Calculations on an Y$_3$GaO(001) slab (#63) (terminated by half a layer of O, with Y beneath) with r2SCAN meta-GGA yield a surface energy of 1.14 J/m2. With r2SCAN meta-GGA, we obtain for a tetragonal double perovskite Sr$_2$GaSbO$_6$(100) slab (terminated by 2 O, with Sr$_2$GaSbO$_2$ beneath) a surface energy of 1.42 J/m2. With r2SCAN meta-GGA, we obtain for the (111) surface of Heusler ScPd2Sn (Fm-3m) (ending in half a plane of Sn over Pd) a surface energy of 1.41 J/m2. Calculations on a CaAgF$_3$(100) slab (#62) (terminated by 2 F, with AgF beneath) with r2SCAN meta-GGA yield a surface energy of 0.56 J/m2. With r²SCAN+rVV10, we obtain for the (001) surface of ZrS3 (P21/m) (ending in 2 S over Zr) a surface energy of 0.17 J/m2. Calculations on a La$_4$As$_3$O$_4$(010) slab (#38) (La$_4$As$_3$O$_4$-terminated, with La$_4$As$_3$O$_4$ beneath) with r2SCAN meta-GGA yield a surface energy of 0.97 J/m2. Calculations on an Y$_2$AlGe$_3$(001) slab (#62) (Y-terminated, with Ge beneath) with r2SCAN meta-GGA yield a surface energy of 1.00 J/m2. With r2SCAN meta-GGA, we obtain for a TaV$_2$B$_6$(11-21) slab (#191) (terminated by 3 B, with TaV$_2$ beneath) a surface energy of 1.99 J/m2. With r2SCAN meta-GGA, we obtain for the (100) surface of Eu2GeB2O8 (Pbcn) (ending in O over B) a surface energy of 1.05 J/m2. Calculations on the (100) surface of MgCu4Sn (F-43m) (ending in half a plane of Mg over 2 Cu) with r2SCAN meta-GGA yield a surface energy of 1.36 J/m2. Calculations on a MgMnSe$_2$(001) slab (#115) (terminated by half a layer of Mn, with Se beneath) with r²SCAN+rVV10 yield a surface energy of 0.94 J/m2. Calculations on the (001) surface of MgCd3Te4 (I-42m) (ending in half a plane of Cd over 2 Te) with r²SCAN+rVV10 yield a surface energy of 0.46 J/m2. With r2SCAN meta-GGA, we obtain for a Ho$_2$Pd$_2$In(201) slab (#127) (Pd-terminated, with Ho beneath) a surface energy of 1.16 J/m2. Calculations on a Na$_2$CdCl$_4$(110) slab (#55) (Na-terminated, with Cl beneath) with r2SCAN meta-GGA yield a surface energy of 0.28 J/m2. With r2SCAN meta-GGA, we obtain for the (112) surface of IrAl4Ge (I41/amd) (ending in Al over Al and IrGe) a surface energy of 1.18 J/m2. With r2SCAN meta-GGA, we obtain for a Zr$_4$NbTe$_4$(310) slab (#87) (Te-terminated, with Zr, Te and Zr beneath) a surface energy of 0.59 J/m2. With r2SCAN meta-GGA, we obtain for a chalcopyrite ZnGeP$_2$(101) slab (terminated by half a layer of P, with Zn, P and Ge beneath) a surface energy of 1.03 J/m2. With r2SCAN meta-GGA, we obtain for a MgAu$_2$Ga(10-10) slab (#194) (terminated by half a layer of Ga, with MgAu$_2$ beneath) a surface energy of 1.09 J/m2. Calculations on the (031) surface plane of RbLi₆(BO₃)₂F (Pnma) (terminated by 0.5 F (out of Li₂B₂O₂F) over a half-occupied layer of Rb, 0.5 Li (out of 2 Li), 1.5 Li (out of 2 Li), a half-occupied layer of Rb, O, LiO, O, Li₂B₂O₂F₀.₅ (out of Li₂B₂O₂F) and LiO) with r2SCAN meta-GGA yield a surface energy of 0.74 J/m2. With r2SCAN meta-GGA, we obtain for an YHf$_2$Sn(010) slab (#63) (Y-terminated, with Sn beneath) a surface energy of 0.80 J/m2. Calculations on the (201) surface of Ca2GeB2O7 (P-421m) (ending in O over O, O and B) with r2SCAN meta-GGA yield a surface energy of 0.83 J/m2. Calculations on an Ag$_2$NiCr$_2$S$_6$(100) slab (#12) (S-terminated, with 2 S beneath) with r2SCAN meta-GGA yield a surface energy of 0.60 J/m2. With r2SCAN meta-GGA, we obtain for the (10-17) surface of TmFe2O4 (R-3m) (ending in O over half a plane of Fe and O) a surface energy of 1.01 J/m2. Calculations on a UAs$_2$(001) slab (#129) (As-terminated, with U beneath) with r2SCAN meta-GGA yield a surface energy of 0.68 J/m2.